Computed values

1. K2PbSnBr6 [P4/mmm], under 0.5 GPa: B3LYP computed band gap 1.76 eV
2. Na2LiF3 [P-3m1], +2% equibiaxial strain in (0001): HSE06@PBE computed band gap 8.57 eV